DFT results

compound & symmetry & functional & remark & E_form [eV atom⁻¹] \\
\hline
C₂Co₂LuY & Fmmm & rev-vdW-DF2 & doubtful: it includes the strain energy of another functional's geometry & -0.40 \\
IrNiZnZr & F4̄3m & DFT (PBEsol) & - & -0.50 \\
CaCoHP & R3̄m & SevenNet-l3i5 (machine-learned potential) & - & -0.66 \\
Al₄Cu₃Pt & P4/mmm & MACE-MPA-0 (machine-learned potential) & - & -0.37 \\
NbNi₂ & Immm & DFT (r2SCAN) & - & -0.22 \\
AgCd₂GaO₄ & I4̄2m & RPA@r2SCAN & - & -1.27 \\
Al₄AsIn₂P₃Sb₂ & C2 & DFT (r2SCAN) & - & -0.43 \\
TiTeSe2S2 & P-1 & r2SCAN+D3(BJ) & - & -0.70 \\
SSe₂Sn₄Te & C2/m & DFT (PBEsol) & - & -0.40 \\
Mg2AgSb & Fm-3m & DFT (PBEsol) & - & -0.15 \\
AuIrS₂ & R3̄m & r2SCAN-L & - & -0.42 \\
Al₂Bi₂GaInP₂ & Amm2 & r2SCAN+D4 & doubtful: it includes the strain energy of another functional's geometry & -0.15 \\
Mg2HfZrAu4 & P4/mmm & DFT (PBEsol) & - & -0.61 \\
CRu₂YZn₂ & P4/mmm & BLYP & doubtful: it includes the strain energy of another functional's geometry & -0.29 \\
C₇Hf₃Si₄ & R3m & DFT (r2SCAN) & - & -0.20 \\
ordered SrSe₀.₅S₂.₅ & P1 & DFT (LDA) & doubtful: it includes the strain energy of another functional's geometry & -1.15 \\
Ba3Lu4O9 & R3 & MACE-MPA-0 (machine-learned potential) & - & -3.41 \\
VW2 & C2/m & RPA@r2SCAN & - & -0.09 \\
CsH₂Si & C2 & DFT (r2SCAN) & - & -0.20 \\
MnPt₁₀W & C2/m & r2SCAN-L & not the ground state; doubtful: it includes the strain energy of another functional's geometry & -0.23 \\
Au₂MgSrZn₂ & P3̄m1 & r2SCAN+SOC & - & -0.58 \\
Hf2PdTe6 & R-3 & DFT (PBEsol) & - & -0.57 \\
Hf₄Pd & I4/mmm & OFR2 & - & -0.27 \\
C₃Nb₂W & Amm2 & hybrid DFT (HSE06) & doubtful: it includes the strain energy of another functional's geometry & -0.19 \\
ordered Sn₀.₂Ge₀.₇Si₀.₁ & Imm2 & PET-OMAD-S (machine-learned potential) & - & 0.04 \\
AgAl₅NbTi & P4/mmm & DFT (PBEsol) & - & -0.22 \\
BaPbBO3Br & P3 & DFT (PBEsol) & - & -2.24 \\
Ba2CaMg6Sb6 & P-31m & MS0 & doubtful: it includes the strain energy of another functional's geometry & -0.79 \\
Al₃In₄N₇ & R3m & DFT (PBEsol) & doubtful: two programs disagree under PBEsol & -0.50 \\
ZrRu2Ge & P4/mmm & PET-OMAD-S (machine-learned potential) & - & -0.56 \\
Ca₂CsRbSb₂ & P4mm & DFT (PBEsol) & - & -0.82 \\
V3Ta5 & P4/mmm & PET-OMat-S (machine-learned potential) & - & 0.03 \\